First-principles data

formula	case	method	remark	C 1s XPS peak position on a binding-energy scale zeroed at the adsorbate-free surface's vacuum level and calibrated with one measured line [eV]
hydroxylated α-cristobalite SiO₂(101) (single silanols, 4.9 OH/nm²)	C atom (in C2F4; bonded to 2 F and C, and to O of the surface) of reacted C2F4 (turned into C2HF4O (with OH from the slab, on Si)), surface coverage 0.61 nm⁻²	HSE06 ΔSCF on r2SCAN+rVV10 geometries	its lab check passed, but had no case like this; other products may be lower	297.23